First-principles data

rhombohedral LaTiAl2O6 [#155] (on the lattice of LaYAl2O6) was studied in MACE-MPA-0 (machine-learned potential), where its lowest optical phonon at the zone centre (negative if imaginary) equals -213.8 cm⁻¹.